First-principles data

Compound  Space group  Case  Method  Remark  Result
VTaMo2O10 (vanadium tantalum molybdenum oxide)  P4mm, tetragonal  point defect W_Mo, 1 in 4  DFT-PBEsol  -  density of electronic states g(E) within roughly 0.4 eV on either side of the Fermi level 0.267 states/eV per atom; spin polarization around the Fermi energy -4.84 %; net spin magnetization integrated over the cell 1.397 μ_B; largest single-site spin moment (m_max) 0.484 μ_B
ScMnRuSi2  I-4m2  -  hybrid DFT (HSE06)  -  density of electronic states g(E) within roughly 0.4 eV on either side of the Fermi level 0.291 states/eV per atom; spin polarization around the Fermi energy 7.31 %; largest single-site spin moment (m_max) 3.513 μ_B
Zr2Ta2MoC5 (zirconium tantalum molybdenum carbide)  Imm2, orthorhombic  point defect B_C (site 2 of 5), 1 in 15  r2SCAN+SOC  -  density of electronic states g(E) within roughly 0.4 eV on either side of the Fermi level 0.306 states/eV per atom
K2Hf2BrCl5  Amm2, orthorhombic  -  DFT (r2SCAN)  doubtful  density of electronic states g(E) within roughly 0.4 eV on either side of the Fermi level 0.342 states/eV per atom
martensitic NbCo2Sn  -  point defect V_Nb⁰ (14-fold site), 32-atom cell  hybrid DFT (HSE06)  -  density of electronic states g(E) within roughly 0.4 eV on either side of the Fermi level 0.151 states/eV per atom; spin polarization around the Fermi energy 77.68 %; net spin magnetization integrated over the cell 19 μ_B; largest single-site spin moment (m_max) 1.512 μ_B
intermetallic RhPd2In4  I4/mmm, tetragonal  point defect V_Pd⁰, 28-atom cell  DFT (LDA)  -  density of electronic states g(E) within roughly 0.4 eV on either side of the Fermi level 0.516 states/eV per atom
intermetallic Au6Zn8Ga  R-3, rhombohedral  -  GAM  -  density of electronic states g(E) within roughly 0.4 eV on either side of the Fermi level 0.273 states/eV per atom
spinel MgV2O4  -  point defect Ca_V, 12.5% Ca  mBEEF  not the ground state; doubtful: the cells may differ in a second way, such as a distortion that only some of them made, so their differences needn't come from the stated change  density of electronic states g(E) within roughly 0.4 eV on either side of the Fermi level 0.299 states/eV per atom
intermetallic Ni4Cu5  I4/mmm, tetragonal  point defect Fe_Ni, 1 in 12  DFT-PBEsol  -  density of electronic states g(E) within roughly 0.4 eV on either side of the Fermi level 0.950 states/eV per atom; spin polarization around the Fermi energy -23.91 %; net spin magnetization integrated over the cell 5.191 μ_B; largest single-site spin moment (m_max) 2.834 μ_B
HfN (hafnium nitride)  P6_3/mmc, hexagonal  point defect O_N, 1 in 16  hybrid DFT (HSE06)  -  density of electronic states g(E) within roughly 0.4 eV on either side of the Fermi level 0.151 states/eV per atom
HfNbSe2Te2  Cm, monoclinic  -  DFT (LDA)  doubtful: the average over energy may be far from the value at the Fermi level itself, and can even change the other way  density of electronic states g(E) within roughly 0.4 eV on either side of the Fermi level 0.516 states/eV per atom
Mg2Zn3Al  R-3m  -  DFT (r2SCAN)  -  density of electronic states g(E) within roughly 0.4 eV on either side of the Fermi level 0.307 states/eV per atom
intermetallic YAuIn  P31m, trigonal  -  TASK  -  density of electronic states g(E) within roughly 0.4 eV on either side of the Fermi level 0.345 states/eV per atom
intermetallic Li2MgIr  P-43m, cubic  point defect Cd_Mg (next to 4 Ir, 4 Li and 6 Mg), 1 in 8  r2SCAN-L  -  density of electronic states g(E) within roughly 0.4 eV on either side of the Fermi level 0.333 states/eV per atom
CaRuBi2O8 (calcium ruthenium bismuth oxide)  P2/m, monoclinic  point defect N_O (site 1 of 3), 1 in 16  DFT-PBEsol  -  density of electronic states g(E) within roughly 0.4 eV on either side of the Fermi level 0.453 states/eV per atom
intermetallic Au3In4Sn2  P-3m1, trigonal  point defect Zn_Sn, 1 in 8  DFT (r2SCAN)  -  density of electronic states g(E) within roughly 0.4 eV on either side of the Fermi level 0.319 states/eV per atom
MgRu2Ge2 (magnesium ruthenium germanide)  P4/mbm, tetragonal  point defect Mg_Ru⁰, 30-atom cell  DFT (r2SCAN)  -  density of electronic states g(E) within roughly 0.4 eV on either side of the Fermi level 0.323 states/eV per atom
intermetallic ZrAuCuNi3  R3m, rhombohedral  -  HLE17  doubtful: the average over energy may be far from the value at the Fermi level itself, and can even change the other way  density of electronic states g(E) within roughly 0.4 eV on either side of the Fermi level 0.477 states/eV per atom
Hf2Zr2Ti3N7 (hafnium zirconium titanium nitride)  R3m, rhombohedral  point defect O_N (site 2 of 7), 14.3% O  DFT-PBEsol  -  density of electronic states g(E) within roughly 0.4 eV on either side of the Fermi level 0.381 states/eV per atom
intermetallic AuAg15In4  P4/mmm, tetragonal  -  DFT (r2SCAN)  -  density of electronic states g(E) within roughly 0.4 eV on either side of the Fermi level 0.290 states/eV per atom
BaCuSi (barium copper silicide)  P4/nmm, tetragonal  -  WC  -  density of electronic states g(E) within roughly 0.4 eV on either side of the Fermi level 0.559 states/eV per atom
HfPo  P63/mmc  (11-20) surface, 3.7 Å film  r2SCAN+SOC  -  density of electronic states g(E) within roughly 0.4 eV on either side of the Fermi level 1.284 states/eV per atom
intermetallic Au3In4  C2/m, monoclinic  -  DFT (LDA)  -  density of electronic states g(E) within roughly 0.4 eV on either side of the Fermi level 0.376 states/eV per atom
Ag6BiAsO8  R3  -  vdW-DF3-opt2  -  density of electronic states g(E) within roughly 0.4 eV on either side of the Fermi level 0.434 states/eV per atom